Crystal	Symmetry	System	Functional	Remark	Result
zincblende ZnS	No. 216	missing sulfur atom, total spin moment of 1 μB in the +1 charge state and 0 μB in the 0 charge state	HSE06 + one-dimensional multiphonon theory	one charge is never the lowest (negative U); one vibration describes it poorly; other routes probably dominate; such values missed their lab check badly, and real capture can be far faster	direct multiphonon capture cross-section at 150 K (hole capture at charge 0) 4.5e-15 cm²; direct multiphonon capture cross-section at 450 K (hole capture at charge 0) 1.6e-15 cm²; direct multiphonon capture coefficient at 300 K (hole capture at charge 0) 2.7e-08 cm³/s; activation energy of the capture cross-section near 300 K (hole capture at charge 0) -0.02 eV
rutile GeO2	No. 136	substitutional iridium on the germanium site, total spin moment of 1 μB in the 0 charge state and 0 μB in the -1 charge state	HSE06 + one-dimensional multiphonon theory	other routes probably dominate; such values missed their lab check badly, and real capture can be far faster	direct multiphonon capture cross-section at 150 K (hole capture at charge -1) 4e-22 cm²; direct multiphonon capture cross-section at 450 K (hole capture at charge -1) 1.2e-21 cm²; direct multiphonon capture coefficient at 300 K (hole capture at charge -1) 4.2e-15 cm³/s; activation energy of the capture cross-section near 300 K (hole capture at charge -1) 0.04 eV
zinc-blende InP	F-43m	Cr on In's site, net spin 3 μB at charge 0 and 4 μB at charge -1	HSE06 + one-dimensional multiphonon theory	from an extrapolated curve; other routes probably dominate; such values missed their lab check badly, and real capture can be far faster	direct multiphonon capture cross-section at 150 K (hole capture at charge -1) 9.2e-22 cm²; direct multiphonon capture cross-section at 450 K (hole capture at charge -1) 2.8e-18 cm²; direct multiphonon capture coefficient at 300 K (hole capture at charge -1) 1.8e-12 cm³/s; activation energy of the capture cross-section near 300 K (hole capture at charge -1) 0.20 eV